PBE run on Ni4AgCuSn2 (R-3m), -0.8% biaxial strain in the (0001) plane finished: perpendicular strain ε_⊥ along the (0001) normal = 0.673 %
revPBE run on ordered Ta0.5Nb0.5W (P2/m), -3% uniaxial strain along [100] finished: density of states N(E) averaged over approximately E_F ± 0.2 eV = 0.657 states/eV per atom
rVV10 run on ordered Hf0.5Zr0.5O2 (Pc) finished: electron effective mass = 1.53 m_0
r2SCAN run on GeGa2Se2Te2 (I-4m2) finished: density of states N(E) averaged over approximately E_F ± 0.2 eV = 0.362 states/eV per atom